Computed values

Task: estimate the rVV10 result for a neutral Se vacancy (next to 4 Ni) in PdNi5Se8 (I-4m2) (28-atom cell).
Answer: density of states N(E) averaged over approximately E$_{F}$ ± 0.4 eV 0.583 states/eV per atom

Q: What does r²SCAN give for a $\mathrm{Mg_{Fe}}$ center in L12 FePt$_{3}$ (Pm$\bar{3}$m) (1 in 8) (remark: not the ground state)?
A: The density of states N(E) averaged over approximately E$_{F}$ ± 0.4 eV is 0.724 states/eV per atom, the spin polarization around the Fermi energy is -21.11 %, the net spin magnetic moment per cell is 33.16 μ_B and the maximum atom-resolved spin moment is 3.583 μ_B.

Task: estimate the r2SCAN+SOC result for a $\mathrm{Ag_{Cu}}$ (q = 0) center in AgCuIn$_{4}$ (Cccm) (36-atom cell).
Answer: density of states N(E) averaged over approximately E$_{F}$ ± 0.4 eV 0.336 states/eV per atom

Task: estimate the LDA result for Sr2Au2Bi (P4/mbm).
Answer: density of states N(E) averaged over approximately E$_{F}$ ± 0.4 eV 0.498 states/eV per atom

Q: What does r2SCAN+SOC give for Ga$_{2}$NbPt$_{9}$ (P4/mmm)?
A: The density of states N(E) averaged over approximately E$_{F}$ ± 0.4 eV is 0.428 states/eV per atom.

Task: estimate the LDA result for Mo$_{2}$NbW$_{3}$ (P4/mmm).
Answer: density of states N(E) averaged over approximately E$_{F}$ ± 0.4 eV 0.495 states/eV per atom

Q: What does GGA-PBEsol give for BaAuAl6 (P4/mmm)?
A: The density of states N(E) averaged over approximately E$_{F}$ ± 0.4 eV is 0.255 states/eV per atom.

Task: estimate the LDA result for a $\mathrm{V_{O}}$ (q = 0) center (3-fold site) in BiMgO$_{6}$Rh$_{2}$ (R3) (40-atom cell) (remark: doubtful: the average over energy may be far from the value at the Fermi level itself, and can even change the other way).
Answer: density of states N(E) averaged over approximately E$_{F}$ ± 0.4 eV 0.349 states/eV per atom